SOGGA run on SrZnBiSb (C2/m), neutral Sr vacancy, 32-atom cell finished: theoretical energy separation between the highest filled and lowest empty states = 0.000 eV
r²SCAN run on IrPt2AgO6 (R3) finished: single-crystal elastic constant C44 = 30.14 GPa, Poisson's ratio (Hill) = 0.403, vL (polycrystal) = 4.476 km/s, polycrystalline transverse sound velocity = 1.805 km/s, Debye temperature (elastic) = 267.6 K